Benchmark for guyanaite (CrO2H) (Pnnm)

Density
- calculated, PBE: 4.53 g/cm³
- calculated, r²SCAN: 4.62 g/cm³
- measured: 4.574 g/cm³ (guyanaite, calculated from X-ray cell)